First-principles data

PBEsol predicts that a neutral In-on-As antisite (site 1 of 4) in In5As4Sb (Cm) (30-atom cell, from the pure elements) has a defect formation energy of 1.83 eV.
r²SCAN+D3(BJ) gives wurtzite InN (P63mc) (remark: doubtful: it includes the strain energy of another functional's geometry) an energy of formation of -0.13 eV/atom. As measured, InN (P63mc) has a formation enthalpy of -4.8 kcal/mol (298 K).
PBEsol gives the rhombohedral Al₃In₂As₄Sb(11-20) surface (R3m) (8.4 Å thick film) a theoretical band gap of 1.00 eV.
PBEsol gives the tetragonal Zr₂CN(110) surface (P4/mmm) (11.5 Å thick film) a density of states within about 0.2 eV of the Fermi level of 0.243 states/eV per atom.
revPBE gives a sheet of Sn3SiGeC3 (P3m1) (1 layer) (remark: doubtful) a work function of 3.98 eV.
PBEsol gives trigonal Al₄In₄ScY₃N₁₂ (P3m1) a density of 6.303 g/cm³, a mean distance to the nearest neighbour of 2.202 Å, a lattice constant a of 6.414 Å, a lattice constant c of 7.741 Å, a mean distance from Sc to its 6 nearest neighbours of 2.256 Å and a mean distance from Y to its 6 nearest neighbours of 2.325 Å.
PBE gives the orthorhombic NbTa₂N₃(010) surface (Ima2) (13.4 Å thick film) (remark: doubtful: it includes the strain energy of another functional's geometry) a surface energy of 3.19 J/m2.
PBE+D3 gives the orthorhombic Zn₃Hg₂SeTe₄(010) surface (Imm2) (4.3 Å thick film) a theoretical band gap of 1.50 eV.